[HSE06 on r2SCAN+rVV10 geometries] Hf on the Al site at the 180° domain boundary on the (21-30) plane in wurtzite AlN, IDB* model, kink interval 2½ cells, step mechanism: kink motion, charge: +1, wall area per defect: 123 Å² (remark: not checked against measurements; uncorrected for its images' field, which can attract the wall): energy of attraction between the defect and the domain wall (negative if they repel) = 0.055 eV, abs(ΔE) between the two domains = 0.000 eV